Computed values

LDA predicts that Ge5SiN8 (R-3m) has a direction-averaged hole mass m_h (harmonic mean) of 0.761 m_e.
GGA-PBEsol gives Li4InVO6 (Cm) (remark: doubtful) a direction-averaged hole mass m_h (harmonic mean) of 2.326 m_e.
GGA-PBEsol gives O2PbZn (P4/nmm, tetragonal) (+1% biaxial strain parallel to (001)) (remark: doubtful: the gap is so narrow that the bands may be inverted) a direction-averaged hole mass m_h (harmonic mean) of 0.783 m_e.
GGA-PBEsol gives B4GaP5 (Cm, monoclinic) (+2.4% biaxial strain parallel to (001)) a direction-averaged hole mass m_h (harmonic mean) of 0.316 m_e, a strain energy of 14.77 meV per atom and an average in-plane stress (σ_xx + σ_yy)/2 (tensile > 0) of 7.402 GPa.
PBEsol+D3 gives Al2As2GaP (P3m1, trigonal) (uniaxial strain ε = -0.75% along [0001]) a direction-averaged hole mass m_h (harmonic mean) of 0.204 m_e, a strain energy of 0.525 meV per atom and a uniaxial tensile stress (negative in compression) of -1.007 GPa.
r²SCAN gives MoSeTe (P-6m2, hexagonal) a direction-averaged hole mass m_h (harmonic mean) of 1.000 m_e.
GGA-PBEsol gives ordered CuIn0.75Al0.25O2 (C2/m, monoclinic) (+1.5% biaxial strain parallel to (001)) (remark: doubtful) a direction-averaged hole mass m_h (harmonic mean) of 3.436 m_e.
AM05 predicts that AgGaSSe (C2, monoclinic) (C2 site ordering) has a direction-averaged hole mass m_h (harmonic mean) of 0.219 m_e.
GGA-PBE predicts that Ga2O5Si (Pnma, orthorhombic) has a direction-averaged hole mass m_h (harmonic mean) of 3.084 m_e.
revTPSS gives ordered Ga0.4Al0.6P0.4As0.6 (Imm2, orthorhombic) a direction-averaged hole mass m_h (harmonic mean) of 0.240 m_e.
GGA-PBEsol gives ordered Hf0.25Zr0.75O2 (Pmm2, orthorhombic) (remark: doubtful) a direction-averaged hole mass m_h (harmonic mean) of 1.719 m_e.
revPBE predicts that AsB6P3Sb2 (Pm, monoclinic) has a direction-averaged hole mass m_h (harmonic mean) of 0.264 m_e.